Calculated properties

crystal & space group & case & theory & remark & log₁₀ D (D in m²/s) at 100 °C & log₁₀ D (D in m²/s) at 400 °C & log₁₀ D (D in m²/s) at 800 °C & diffusion activation energy Q (from the slope of the Arrhenius plot at 400 °C) [eV] & base-10 logarithm of the Arrhenius prefactor for diffusion in m²/s at 400 °C \\
\hline
TiAl (titanium aluminide) & P4/mmm, No. 123 & interstitial N (Nᵢ) diffusion, fast-diffusion direction, parallel to the (001) plane & RPBE + harmonic transition-state theory on rescaled r2SCAN geometries and vibrations & not checked against measurements; run without spin, though r2SCAN would give the crystal moments; reaching this path from the most stable site may cost more & -32.9 & -21.0 & -15.5 & 1.98 & -6.2 \\